Calculated properties

With r2SCAN+U, we obtain for BiFeSbO6 (P312) a d ln μ/d ln V of the magnetic moment μ of -0.30 and a bulk modulus under hydrostatic loading of 136 GPa.
With r2SCAN, we obtain for TmNi4Au (F-43m) (remark: 4f moments left out) a d ln μ/d ln V of the magnetic moment μ of 2.48 and a bulk modulus under hydrostatic loading of 166 GPa.
Calculations on La4SiSbN (Cmcm) with r2SCAN+rVV10 yield a d ln μ/d ln V of the magnetic moment μ of 1.17 and a bulk modulus under hydrostatic loading of 66.3 GPa.
Calculations on VMnNiIr (Pmmm) with r2SCAN yield a d ln μ/d ln V of the magnetic moment μ of 1.66 and a bulk modulus under hydrostatic loading of 193 GPa.
With r2SCAN, we obtain for MgMn3C (P4mm) a d ln μ/d ln V of the magnetic moment μ of 0.79 and a bulk modulus under hydrostatic loading of 95.7 GPa.
With r2SCAN, we obtain for La2FeRhGe4 (Amm2) a d ln μ/d ln V of the magnetic moment μ of 0.63 and a bulk modulus under hydrostatic loading of 93.6 GPa.
With r2SCAN, we obtain for EuNiGe (P21/c) a d ln μ/d ln V of the magnetic moment μ of 0.01 and a bulk modulus under hydrostatic loading of 60.6 GPa.
With r2SCAN, we obtain for Cr3Mn (P4/mmm) a d ln μ/d ln V of the magnetic moment μ of 1.60 and a bulk modulus under hydrostatic loading of 64.1 GPa.
Calculations on VFe2Ni9 (P4/mmm) with r2SCAN yield a d ln μ/d ln V of the magnetic moment μ of 0.52 and a bulk modulus under hydrostatic loading of 221 GPa.
Calculations on TiNb4V (P-1) with r2SCAN yield a d ln μ/d ln V of the magnetic moment μ of 7.03 and a bulk modulus under hydrostatic loading of 131 GPa.
Calculations on Mn2Ni3Pt2 (C2/m) with r2SCAN yield a d ln μ/d ln V of the magnetic moment μ of 1.02 and a bulk modulus under hydrostatic loading of 178 GPa.
Calculations on CaCo2SbN (Cmcm) with r2SCAN yield a d ln μ/d ln V of the magnetic moment μ of 3.22 and a bulk modulus under hydrostatic loading of 90.2 GPa.
With r2SCAN, we obtain for Y3MgAl (Cmcm) a d ln μ/d ln V of the magnetic moment μ of 0.13 and a bulk modulus under hydrostatic loading of 51.9 GPa.
Calculations on V4Mo2Al3 (C2/m) with r2SCAN yield a d ln μ/d ln V of the magnetic moment μ of 9.15 and a bulk modulus under hydrostatic loading of 147 GPa.
With r2SCAN, we obtain for Nb5VMn4 (P4/mmm) a d ln μ/d ln V of the magnetic moment μ of 7.73 and a bulk modulus under hydrostatic loading of 212 GPa.
With r2SCAN, we obtain for Ag6ZnF12 (R-3) a d ln μ/d ln V of the magnetic moment μ of 0.07 and a bulk modulus under hydrostatic loading of 67.3 GPa.
With r2SCAN, we obtain for Sc4Zn (I4/mmm) a d ln μ/d ln V of the magnetic moment μ of 0.03 and a bulk modulus under hydrostatic loading of 62.8 GPa.
With r2SCAN, we obtain for PdCr2Se4 (Fd-3m) a d ln μ/d ln V of the magnetic moment μ of 0.67 and a bulk modulus under hydrostatic loading of 81.4 GPa.
Calculations on Sc4Ga3Al (Pmm2) with r2SCAN yield a d ln μ/d ln V of the magnetic moment μ of 0.09 and a bulk modulus under hydrostatic loading of 78.7 GPa.
Calculations on CeNi2Sn2 (P4/nmm) with r2SCAN yield a d ln μ/d ln V of the magnetic moment μ of 0.72 and a bulk modulus under hydrostatic loading of 99.5 GPa.
Calculations on Fe3CoP4 (Pm) with r2SCAN yield a d ln μ/d ln V of the magnetic moment μ of 4.25 and a bulk modulus under hydrostatic loading of 185 GPa.
Calculations on MgCr6P4 (P-6m2) with r2SCAN yield a d ln μ/d ln V of the magnetic moment μ of 1.67 and a bulk modulus under hydrostatic loading of 102 GPa.
Calculations on Sr3PtO6 (R-3) with r2SCAN yield a d ln μ/d ln V of the magnetic moment μ of 0.01 and a bulk modulus under hydrostatic loading of 95.6 GPa.
Calculations on Fe3Ni (R-3m) with r2SCAN yield a d ln μ/d ln V of the magnetic moment μ of 0.38 and a bulk modulus under hydrostatic loading of 194 GPa.
Calculations on dicobalt carbide (Pnnm) with r2SCAN yield a d ln μ/d ln V of the magnetic moment μ of 3.28 and a bulk modulus under hydrostatic loading of 244 GPa.
Calculations on MgCrFe2B4 (Pmmm) with r2SCAN yield a d ln μ/d ln V of the magnetic moment μ of 1.90 and a bulk modulus under hydrostatic loading of 162 GPa.
With r2SCAN+U, we obtain for Sr3Ni2O6 (I4/mmm) a d ln μ/d ln V of the magnetic moment μ of 1.52 and a bulk modulus under hydrostatic loading of 114 GPa.
Calculations on Ce3Tl (Pm-3m) with r2SCAN yield a d ln μ/d ln V of the magnetic moment μ of 1.10 and a bulk modulus under hydrostatic loading of 40.2 GPa.
Calculations on SrRu2O8 (R-3) with r2SCAN yield a d ln μ/d ln V of the magnetic moment μ of 0.05 and a bulk modulus under hydrostatic loading of 24.3 GPa.
Calculations on MgCr2Pd8 (C2/m) with r2SCAN yield a d ln μ/d ln V of the magnetic moment μ of 0.63 and a bulk modulus under hydrostatic loading of 154 GPa.
With r2SCAN, we obtain for Mn4Zn5 (I4/mmm) a d ln μ/d ln V of the magnetic moment μ of 0.69 and a bulk modulus under hydrostatic loading of 88.2 GPa.
With r2SCAN, we obtain for TiVCo2 (P4/mmm) a d ln μ/d ln V of the magnetic moment μ of 1.16 and a bulk modulus under hydrostatic loading of 184 GPa.